First-principles data

Compound & Space group & Case & Theory & Remark & Result \\
\hline
a-Si$_3$N$_4$ with 4.3 NH$_2$/nm² and 4.3 NH/nm² & - & reaction RuO4 → RuO4* (in which the surface's Si-N bond parts) at a full inhibitor layer of trichloro(propyl)silane (bound by Si(nPr)Cl3 + H* → SiC3H7Cl2* + HCl; 2.6 per nm²), less one molecule per cell,, 1.16 nm² cell, gas at 10 Pa & transition-state theory on HSE06-D3(BJ)//r²SCAN+rVV10 & not checked against measurements; a structure isn't fully relaxed; from a constrained structure, not a true saddle; its edge-sharing tetrahedra may be unusually reactive; its electronic state is in doubt; one patch of a glass that a learned potential made; the slab has a lower form; with estimated vibrations & log k (base 10, k in s⁻¹) for the surface reaction from the adsorbed state at 250 °C -23.8 \\
monoclinic ordered In$_{0.125}$Al$_{0.875}$N & Cm, monoclinic & La on the Al site (La$_{Al}$), an ordered alloy, on the 2a site with 4 N neighbours at a mean 1.91 Å & r²SCAN & - & shortest La–N bond length, q = +1 2.28 Å; off-center displacement of La (charge state +1) 0.17 Å; shortest La–N bond length, q = 0 2.29 Å; off-center displacement of La (charge state 0) 0.05 Å \\